At the r2SCAN+rVV10 level, Er on Cd's site in wurtzite CdSe (space group P63mc) shows a Bader charge of the Er atom in charge state +1 of 1.88 e. At the r2SCAN level, Er incorporated on the Al sublattice (ErAl) in monoclinic Al7BN8 (space group Cm, #8) (ordered alloy, Wyckoff position 4b, coordinated by 4 N at an average distance of 1.90 Å) shows a Bader charge of the Er atom in charge state +2 of 1.97 e and a Bader charge of the Er atom in charge state 0 of 1.90 e.